Simulation summary

DFT-r2SCAN predicts that Sc replacing Hf in HfZrO4 (HZO) [Pc, monoclinic] (N↑ − N↓ equivalent to 1 μB at q = 0 and 0 μB at q = -1) (remark: the same atoms are lower as another defect; such energies were too low in their lab check) has a classical (Franck-Condon) emission energy for radiative electron capture at charge 0 of 3.43 eV.

DFT-HSE06 predicts that As replacing O in baddeleyite (zirconium dioxide) (O site, CN = 3 (Zr), d_avg = 2.09 Å, M = 0 μB (q = +5), 1 μB (q = +4), metastable at q = +4) (remark: it has rearranged away from the named sites; one charge is never the lowest (negative U); the host also self-traps holes; such energies were too low in their lab check) has a vertical photoluminescence energy for hole capture at charge +4 of 1.97 eV and a vertical absorption energy for exciting a valence band electron to the defect at charge +5 of 3.99 eV.

HISS predicts that a pair made of Ca replacing Hf and an O vacancy defect in monoclinic hafnia [P21/c, monoclinic] (O site, CN = 3 (Hf), d_avg = 2.08 Å, M = 0 μB (q = +2), 1 μB (q = +1), metastable at q = +2) (remark: may be a broken-symmetry spin state; one charge is never the lowest (negative U); such values missed their lab check) has a classical (Franck-Condon) emission energy for radiative electron capture at charge +2 of 4.33 eV.

DFT-r2SCAN predicts that a pair made of Mg replacing Si and a Si vacancy defect in 4H-silicon carbide [P63mc, hexagonal] (Si(k) and Si(k) sites, total magnetization 1 μ_B (q = +1) and 0 μ_B (q = 0)) (remark: the spin is unsure; may be a broken-symmetry spin state; the same atoms are lower as another defect; such energies were too low in their lab check) has a classical (Franck-Condon) emission energy for radiative electron capture at charge +1 of 2.23 eV and a vertical absorption energy for exciting a valence band electron to the defect at charge +1 of 0.38 eV.

DFT-HSE06 gives Pt on Ti's site in rutile TiO2 [P42/mnm] (net spin 2 μB at charge +2 and 1 μB at charge +1) (remark: the spin is unsure; depends on the cell's size; such energies were too low in their lab check) a classical (Franck-Condon) emission energy for radiative electron capture at charge +2 of 1.94 eV.

DFT-r2SCAN predicts that Zn on Si's site next to interstitial Na in diamond cubic Si [Fd-3m] (net spin 1 μB at charge 0 and 0 μB at charge -1) (remark: less sure for a partly filled level; depends on the cell's size; such energies were too low in their lab check) has a classical (Franck-Condon) emission energy for radiative electron capture at charge 0 of 0.59 eV, a vertical optical ionization energy, electron to the conduction band, initial charge state -1 of 0.65 eV, a vertical photoluminescence energy for hole capture at charge -1 of 0.12 eV and a vertical absorption energy for exciting a valence band electron to the defect at charge 0 of 0.19 eV.

HISS predicts that W in an interstitial position in corundum (aluminum oxide) (N↑ − N↓ equivalent to 2 μB at q = +2 and 1 μB at q = +1) (remark: such values missed their lab check) has a classical (Franck-Condon) emission energy for radiative electron capture at charge +2 of 2.06 eV, a vertical optical ionization energy, electron to the conduction band, initial charge state +1 of 4.37 eV, a vertical photoluminescence energy for hole capture at charge +1 of 5.08 eV and a vertical absorption energy for exciting a valence band electron to the defect at charge +2 of 7.39 eV.